DFT results

| crystal | system | functional | remark | result |
|---|---|---|---|---|
| amorphous InGaZnO4 with 6.9 OH per nm² | reaction O-H* + O-SiH3* → (O)2SiH2* + H2 (later ligand exchange; following O-H* + SiH3(NiPr2) → O-SiH3* + HNiPr2; the grafted Si is bonded to one O of the surface), 1.16 nm² cell | transition-state theory on RPBE//r2SCAN+rVV10 | r2SCAN+rVV10 missed its lab check on barriers; a higher saddle may lie on the way; may be largely strain; one patch of a glass that a learned potential made | log10 of the rate constant of crossing the barrier in s⁻¹ (100 °C) -6.4; log10 of the rate constant of crossing the barrier in s⁻¹ (200 °C) -2.7; log10 of the rate constant of crossing the barrier in s⁻¹ (300 °C) -0.3; log10 of the rate constant of crossing the barrier in s⁻¹ (400 °C) 1.4 |
| clean Si(001)-(2×1) with a single substitutional Ge in the top layer, at the nearest equivalent site not directly bonded to the reaction site | reaction Si2H6(g) → Si2H5* + H* (dissociative adsorption) at the two atoms of one dimer (bare Si and bare Si), 2.36 nm² cell | transition-state theory on HSE06-D3(BJ)//r2SCAN+rVV10 | r2SCAN+rVV10 missed its lab check on barriers | log10 of the rate constant of crossing the barrier in s⁻¹ (from the adsorbed state, 1000 °C) 10.6 |